{"formula": "the transition state in the aqueous cleavage of the W-O bond of WO2(OH)-OWO2OH (a cluster model of WO3) by OH⁻", "case": "4 further explicit waters, etchant at 1 mol/L, hydrolysis; at this point: W-O breaks", "xc": "ωB97M-V/SMD//B3LYP-D4", "WBI of the W–O bond to the leaving group": 0.07, "central W atomic charge (IAO) [e]": 2.07, "leaving O atom charge (IAO) [e]": -0.84}